DFT results

formula, space group, case, functional, remark, result
"bare Ge(100), with buckled dimers (p(2×2))", -, "surface Ge atom (bonded to 3 Ge, and to C of the adsorbate; 0.4 Å below the adsorbate-free surface's top heavy atom) beside the adsorbed product of the step InMe3 → InMe2* + Me*, coverage 0.78 per nm²", r2SCAN on r2SCAN+rVV10 geometries, the product may have lower forms, Bader atomic charge q(Ge) in the electronic ground state 0.42 e; q_Bader(Ge) with the core hole (hole charge included) 0.10 e
gas-phase dissociative electron attachment e⁻ + CrCpF → CrCp + F⁻, -, -, ωB97M-V//ωB97X-D3(BJ), not checked against measurements, reaction threshold energy from thermochemistry at 0 K 2.34 eV
Al vacancy near the interface of a SiO₂ layer on the polar faces of Al₀.₂₅Ga₀.₇₅N, -, "d = 5.9 Å from interface 1 on the Al₀.₂₅Ga₀.₇₅N side, metal-polar Al₀.₂₅Ga₀.₇₅N (0001) contacting SiO₂, 4×N coordination", HSE, one site in one model; the defect moves or rebonds away from this site; includes a wider rearrangement of the stack; not converged with the cell's size; an unsure charge correction; this method missed its lab check, "position of the vertical +4 → +3 level above the top of the valence band of Al₀.₂₅Ga₀.₇₅N 0.95 eV; relaxation energy after the vertical transition from charge +4 to +3 0.75 eV; position of the vertical +3 → +4 level above the top of the valence band of Al₀.₂₅Ga₀.₇₅N -0.56 eV; relaxation energy after the vertical transition from charge +3 to +4 0.76 eV; mass-weighted atomic displacement on charge capture or emission, ΔQ (+4/+3) 2.0 amu^½ Å"
monoclinic gallium oxide, -, "B-on-Ga substitution, Wyckoff letter i, multiplicity 4, bonded to 4 O, mean bond length 1.85 Å", r2SCAN with HSE06 band edges + a polaron self-interaction correction, such peaks were too low in GaN, vertical emission energy for radiative electron capture by the +1 state 1.91 eV
interstitial H in amorphous In-Sc oxide (In:Sc = 5:1), -, "charge -1, with H bonded to In at 1.79 Å, and 2.33 Å from the nearest O", r²SCAN, a learned potential made the glass; this method's wavenumbers just missed their lab check, highest harmonic wavenumber of H 1582 cm⁻¹; Bader charge of the hydrogen atom -0.44 e
niobium nitride, "P-6m2, #187", "Be diffusion via vacancies, substituting for Nb, as a complex with a vacant Nb site", RPBE on r2SCAN geometries, not checked against measurements; activation energies built on it missed their lab check, "migration energy in the (001) plane 2.55 eV; upper bound on the 3D migration barrier 2.60 eV; highest saddle-point energy for solute jumps, relative to the most stable solute–vacancy pair 0.74 eV"
amorphous gallium zinc oxide with an atomic Ga:Zn ratio of 1:5, -, "Zn atom (bonded to 4 O; 2.48 Å from the defect) at an O vacancy holding two H (charge +2; as one H on metal and a hydroxyl; the missing O was bonded to 1 Ga and 3 Zn; nearest metals Ga at 1.8 Å, Zn at 1.9 Å, Zn at 2.5 Å, Ga at 3.2 Å and Zn at 3.2 Å)", HSE06 on r2SCAN geometries, such values missed their lab check; a learned potential made the glass, ⁶⁷Zn quadrupolar coupling constant C_Q -27.6 MHz
Zr substituting for Al at the Σ5 (310)[001] symmetric tilt grain boundary in θ-CuAl2, -, one solute atom per 0.91 nm², r²SCAN, not checked against measurements, "Rice-Wang ΔW_sep per solute, most favorable free-surface site on either side of the fracture (< 0 embrittling) 0.14 eV; solute-induced change in work of separation, with the solute at its most stable site on either fracture surface 0.02 J m⁻²; surface binding energy of the solute with respect to a substitutional site in bulk CuAl₂, most stable site on either fracture surface, negative for binding -0.49 eV"
bare GaAs(110), -, "etch step (*As)2(*AsH)GaBr → the surface without it + GaBr(g) (GaBr leaving; once the site has reacted with 1 HBr), 1.35 nm² cell", rev-vdW-DF2//r2SCAN+rVV10, not checked against measurements; it's only for a move to another site, "reaction energy to the adsorbed final state, before desorption 1.26 eV"
aqueous silicon oxynitride etch step in which water breaks the Si-O bond of the model cluster Si(NH₂)₃-OSiH₃ with the help of NH₃, -, "explicit solvation by 3 further H2O, 1 mol dm⁻³ etchant, by an associative mechanism", ωB97M-V/C-PCM//B3LYP-D4, this method missed its lab check, "complexation free energy at 25 °C (reactant complex minus separated reactants) 29.9 kJ mol⁻¹; free energy of TS1 (Si–O formation with H transfer) relative to the isolated reactants at 25 °C 62.0 kJ mol⁻¹; free-energy difference at 25 °C (first intermediate, an adduct, minus separated reactants) 61.4 kJ mol⁻¹; relative Gibbs energy of the adduct INT2 (25 °C, separated reactants as zero) 6.9 kJ mol⁻¹; ΔG(TS3, Si–O cleavage) vs. separated reactants at 25 °C 76.8 kJ mol⁻¹; relative Gibbs energy of the post-reaction complex (25 °C, separated reactants as zero) -3.0 kJ mol⁻¹"
interstitial O in amorphous In-Ga-Zn oxide (In:Ga:Zn = 2:3:1), -, "at a site where it rests at charge 0 as a peroxide ion, with O bonded to In at 2.11 Å, In at 2.17 Å, and O bonded to In at 2.12 Å, In at 2.12 Å, Fermi level at the conduction band minimum, against ½O2", HSE06 (relaxed in HSE06), "a learned potential made the glass; not checked against measurements, and a related check on crystals missed; one site in one model; includes a lasting rearrangement of the glass", "E_form, charge state -2 -1.39 eV"
TiN, Fm-3m, "ordered alloy with V on 1 of 8 Ti sites, neutral Ti7VN8 cell of symmetry Fm-3m", r²SCAN, -, average lattice parameter a referred to the host unit cell 4.225 angstrom; local magnetic moment on V 1.55 μB